First-principles data

an isolated slab with 6 metal-atom layers built from bulk ferroelectric Pca21 ZrO2 in the (100) orientation (polar axis c, 1×2 cell, bare, doped with 1 Hf for Zr per 51 Å² cell, dopants in the middle layers) was studied in one-shot HSE06 on r²SCAN+rVV10 orbitals and geometries (remark: not checked against measurements; the doped film is only metastable; the k-mesh can miss a band edge), where its E_vac − E_VBM averaged over both surfaces equals 8.33 eV, its mean of the top- and bottom-surface EAs equals 3.13 eV and its theoretical electronic band gap (counting any surface states) equals 5.2 eV.
a free-standing (100) film of 6 cation layers cut from non-polar orthorhombic (Pbcn) ZrO2 (indexed on a 5.0 × 5.6 × 5.2 Å cell, bare) was studied in r²SCAN+rVV10 (remark: not checked against measurements; the Pbcn crystal isn't quite a minimum; it may have no barrier to the lower form; only metastable; the k-mesh can miss a band edge), where its E_vac − E_VBM averaged over both surfaces equals 7.06 eV and its mean of the top- and bottom-surface EAs equals 3.30 eV.
Within r²SCAN+rVV10, an m-Hf0.5Zr0.5O2 (111) slab in vacuum (P21/c, 6 cation layers) (Hf and Zr in alternate planes, bare, doped with 1 Si for Hf per 49 Å² cell, dopants in the outermost cation layer) (remark: not checked against measurements; includes a lasting rearrangement of the host; the k-mesh can miss a band edge) is found to have an IE (dopant-side face) of 7.26 eV, an IP (far surface) of 6.95 eV, an electron affinity χ on the dopant side of 3.22 eV, a far-side electron affinity of 2.91 eV and a theoretical electronic band gap (counting any surface states) of 4.0 eV.
Within r²SCAN+rVV10, an isolated slab with 6 metal-atom layers built from bulk ferroelectric Pca21 HfO2 in the (111) orientation (polar axis c, 1×2 cell, with 2 × (OH⁻ added on the positive face and H⁺ added on the negative face), doped with 1 Si for Hf per 90 Å² cell, dopants in the middle layers) (remark: not checked against measurements; sensitive to the arrangement of H; the k-mesh can miss a band edge) is found to have an IP of the P+ surface of 6.50 eV, an IP (P⁻ surface) of 6.24 eV, an electron affinity of the positive polar surface of 1.92 eV, an electron affinity (EA) on the face with negative polarisation charge of 1.66 eV and a theoretical electronic band gap (counting any surface states) of 4.6 eV.
Within one-shot HSE06 on r²SCAN+rVV10 orbitals and geometries, an isolated slab with 6 metal-atom layers built from bulk ferroelectric Pca21 ZrO2 in the (001) orientation (polar axis c, 1×2 cell, with 2 × (OH⁻ added on the positive face and H⁺ added on the negative face), doped with 2 Gd for Zr and 1 O vacancy per 53 Å² cell, dopants in the outermost cation layer at the polarization's negative face) (remark: not checked against measurements; includes a lasting rearrangement of the host; sensitive to the arrangement of H; the k-mesh can miss a band edge; 4f levels left out) is found to have an IP of the P+ surface of 7.41 eV, an IP (P⁻ surface) of 7.32 eV, an electron affinity of the positive polar surface of 2.21 eV, an electron affinity (EA) on the face with negative polarisation charge of 2.11 eV and a theoretical electronic band gap (counting any surface states) of 5.2 eV.
Within r²SCAN+rVV10, free-standing SnO2(110) (α-PbO2-type parent phase, Pbcn, No. 60, thickness of 4 cation layers) (indexed on a 4.7 × 5.7 × 5.2 Å cell, with 2 HF taken up on each face per 39 Å² cell) (remark: the same calculation in HSE06 missed its lab check; sensitive to the arrangement of H; the k-mesh can miss a band edge) is found to have an average bulk-referenced IP of the two surfaces of 8.93 eV.
a free-standing (101) film of 6 cation layers cut from tetragonal (P42/nmc) Hf0.5Zr0.5O2 (indexed on a 3.6 × 3.6 × 5.2 Å cell, Hf and Zr in alternate planes, bare, doped with 2 In for Hf and 1 O vacancy per 45 Å² cell, dopants in the middle layers) was studied in one-shot HSE06 on r²SCAN+rVV10 orbitals and geometries (remark: not checked against measurements; the doped film is only metastable; the k-mesh can miss a band edge), where its depth of the valence band maximum below the higher of the two surface vacuum levels equals 7.89 eV, its ionisation energy on the lower-vacuum-level side equals 7.54 eV, its χ (face with higher E_vac) equals 2.85 eV, its electron affinity Eea of the termination with the lower vacuum energy equals 2.51 eV and its theoretical electronic band gap (counting any surface states) equals 5.0 eV.
Within r²SCAN+rVV10, a free-standing Hf0.5Zr0.5O2 slab (parent phase: tetragonal P42/nmc, orientation: (101), cation layers: 6) (indexed on a 3.6 × 3.6 × 5.2 Å cell, Hf and Zr in alternate planes, with 2 H2O taken up on each face, doped with 2 Gd for Hf and 1 O vacancy per 45 Å² cell, dopants in the middle layers) (remark: not checked against measurements; sensitive to the arrangement of H; the k-mesh can miss a band edge; 4f levels left out) is found to have an IP (face with the higher vacuum level prior to doping) of 6.89 eV, an E_vac − E_VBM at the face with the lower vacuum level before doping of 6.32 eV, an EA on the side with the higher vacuum level before dopant incorporation of 2.73 eV, an electron affinity on the side that had the lower vacuum level in the undoped film of 2.16 eV and a theoretical electronic band gap (counting any surface states) of 4.2 eV.
an isolated slab with 6 metal-atom layers built from bulk ferroelectric Pca21 HfO2 in the (100) orientation (polar axis c, 1×2 cell, bare, doped with 1 Y for Hf and 1 interstitial H per 51 Å² cell, dopants in the second cation layer) was studied in one-shot HSE06 on r²SCAN+rVV10 orbitals and geometries (remark: not checked against measurements; includes a move of the H to the surface; the k-mesh can miss a band edge), where its IE (dopant-side face) equals 6.88 eV, its IP (far surface) equals 8.44 eV, its electron affinity χ on the dopant side equals 2.17 eV, its far-side electron affinity equals 3.74 eV and its theoretical electronic band gap (counting any surface states) equals 4.7 eV.
an m-HfO2 (001) slab in vacuum (P21/c, 6 cation layers) (2×1 cell, bare, doped with 2 Sc for Hf and 1 O vacancy per 53 Å² cell, dopants in the second cation layer) was studied in r²SCAN+rVV10 (remark: not checked against measurements; the k-mesh can miss a band edge), where its IE (dopant-side face) equals 6.98 eV, its IP (far surface) equals 7.40 eV, its electron affinity χ on the dopant side equals 3.37 eV, its far-side electron affinity equals 3.79 eV and its theoretical electronic band gap (counting any surface states) equals 3.6 eV.
a free-standing (110) film of 10 cation layers cut from rock salt (Fm-3m) ZnO (2×2 cell, with 5 H2O taken up on each face per 51 Å² cell) was studied in r²SCAN+rVV10 (remark: not checked against measurements; some molecules are loosely bound and turn easily; sensitive to the arrangement of H; the k-mesh can miss a band edge), where its E_vac − E_VBM averaged over both surfaces equals 5.34 eV, its mean of the top- and bottom-surface EAs equals 3.37 eV and its theoretical electronic band gap (counting any surface states) equals 2.0 eV.
Within one-shot HSE06 on r²SCAN+rVV10 orbitals and geometries, a freestanding (211)-oriented antipolar Pbca HfO2 thin film with a thickness of 5 cation layers (indexed on a 10.0 × 5.2 × 5.0 Å cell, with 4 × (O replaced by NH) on each face per 89 Å² cell) (remark: this method missed its lab check; sensitive to the arrangement of H; the k-mesh can miss a band edge) is found to have an average bulk-referenced IP of the two surfaces of 7.40 eV.
Within one-shot HSE06 on r²SCAN+rVV10 orbitals and geometries, a free-standing (101) film of 6 cation layers cut from tetragonal (P42/nmc) ZrO2 (indexed on a 3.6 × 3.6 × 5.2 Å cell, with 2 H2O taken up on each face, doped with 1 Al for Zr and 1 interstitial H per 45 Å² cell, dopants in the second cation layer) (remark: not checked against measurements; sensitive to the arrangement of H; the k-mesh can miss a band edge) is found to have an IE (dopant-side face) of 7.47 eV, an IP (far surface) of 7.56 eV, an electron affinity χ on the dopant side of 1.67 eV, a far-side electron affinity of 1.76 eV and a theoretical electronic band gap (counting any surface states) of 5.8 eV.
a free-standing 6-cation-layer film of hexagonal P-3m1 La2O3 with (01-11) faces (indexed on a 3.9 × 3.9 × 6.1 Å cell, 2×1 cell, with 3 HF taken up on each face per 55 Å² cell) was studied in r²SCAN+rVV10 (remark: not checked against measurements; sensitive to the arrangement of H; the k-mesh can miss a band edge), where its E_vac − E_VBM averaged over both surfaces equals 5.72 eV, its mean of the top- and bottom-surface EAs equals 1.46 eV and its theoretical electronic band gap (counting any surface states) equals 4.2 eV.